Y4Al2O [I4/mmm]; DFT-PBEsol; heat of formation: -1.06 eV per atom
CoRhNi2Cu3 [P21/m]; BEEF-vdW (remark: doubtful: it includes the strain energy of another functional's geometry); heat of formation: 0.07 eV per atom
Cs2SnBrCl3I2 [Fmm2]; rSCAN (remark: doubtful: it includes the strain energy of another functional's geometry); heat of formation: -1.51 eV per atom
Ti3Ga2N [P4132]; optB88-vdW (remark: doubtful: it includes the strain energy of another functional's geometry); heat of formation: -1.03 eV per atom